Computed values

When the reaction P=O + NH3 → P(NH2)-OH of one molecule with one P=O bond in B/P co-doped amorphous silica (3 B and 2 P per 14 Si, Si₂₈B₆P₄O₇₅ supercell) (at one 1.46 Å bond picked for a low product, with the attacked P bonded to 4 O, and the double bond's O to 1 P) is calculated with r²SCAN+rVV10 (remark: the glass is a bond-switching model), the zero-point correction to the transition-state energy (relative to the free gas and the empty glass) is 0.03 eV.
When the reaction Si-O + H2O → Si-OH + H-O of one molecule with one Si-O bond in OSG (SiCOH) with two methyl groups per three Si atoms (modeled as Si₂₇C₁₈O₄₅H₅₄) (one representative site, d(Si–O) = 1.62 Å, ∠Si–O–Si = 150°, attacked Si bound to 3 O + 1 C, leaving O to 2 Si) is calculated with r²SCAN+rVV10 (remark: the glass is a bond-switching model; rough, as the saddle's unstable mode wasn't resolved), the zero-point correction to the transition-state energy (relative to the free gas and the empty glass) is 0.03 eV.
We ran r²SCAN+rVV10 on the reaction Si-O + NH3 → Si-NH2 + H-O of one molecule with one Si-O bond in amorphous SiO₂ network averaging 1/6 OH group per Si atom (model stoichiometry Si₃₆O₇₅H₆) (single 1.63 Å bond picked for low TS energy, attacked Si 4-fold coordinated by O, leaving O 2-fold coordinated by Si, bond angle at that O 138°) (remark: the glass is a bond-switching model; rough, as the saddle's unstable mode wasn't resolved) and found that its zero-point correction to the transition-state energy (relative to the free gas and the empty glass) is 0.04 eV.
We ran r²SCAN+rVV10 on the reaction Si-CH3 + H2S → Si-SH + CH4 of one molecule with one Si-CH3 bond in hydrogenated amorphous silicon carbonitride (SiCN:H) with 39% H (modelled as Si36N22C28H54) (at one 1.87 Å bond picked for a low transition state, with the attacked Si bonded to 1 N and 3 C, and the leaving C to 3 H and 1 Si at angles of 111°, 111° and 112° to the bond) (remark: the glass is a bond-switching model; the highest of 2 saddles; a higher saddle may lie on the way) and found that its zero-point correction to the transition-state energy (relative to the free gas and the empty glass) is 0.00 eV.
We ran r²SCAN+rVV10 on the reaction O-Zr(NMe2)3* + H → O-Zr(NMe2)2* + HNMe2 (ligand's removal by a hydrogen atom; following O-H* + Zr(NMe2)4 → O-Zr(NMe2)3* + HNMe2; the grafted Zr is bonded to one O and one OH of the surface) on α-cristobalite SiO₂(101) with 4.9 single Si-OH groups per nm² (1.63 nm² surface cell) and found that its zero-point correction to the transition-state energy (relative to the separated reactants) is 0.14 eV.
We ran r²SCAN+rVV10 on the reaction Si-O + NH3 → Si-NH2 + H-O of one molecule with one Si-O bond in phosphosilicate glass with one P to eight Si (modelled as Si32P4O74) (at one 1.63 Å bond picked for a low transition state and for a low product, with the attacked Si bonded to 4 O, and the leaving O to 1 P and 1 Si at an angle of 155° to the bond) (remark: the glass is a bond-switching model; a higher saddle may lie on the way) and found that its zero-point correction to the transition-state energy (relative to the free gas and the empty glass) is 0.07 eV.
When the reaction Si-O + H2O → Si-OH + H-O of one molecule with one Si-O bond in a-SiOCN containing 11 at.% H (Si₄₀O₄₀N₁₈C₁₀H₁₄ cell) (attack on one representative Si center with 2 O, 1 N and 1 C neighbors, breaking its 1.63 Å bond to the O that bridges 2 Si at 126°) is calculated with r²SCAN+rVV10 (remark: the glass is a bond-switching model; the attacked bond doesn't fully break), the zero-point correction to the transition-state energy (relative to the free gas and the empty glass) is -0.01 eV and the zero-point correction to the reaction energy (from the free gas and the empty glass) is 0.12 eV.
When the etch step (*Si)3SiH + I(g) → (*Si)3Si• + HI(g) (I• taking H) on Si(111), with one H on each top Si atom (1.15 nm² cell) is calculated with r²SCAN+rVV10 (remark: the saddle may be that of another motion; without the halogen atom's spin-orbit coupling), the zero-point correction to the transition-state energy (relative to the separated reactants) is -0.07 eV.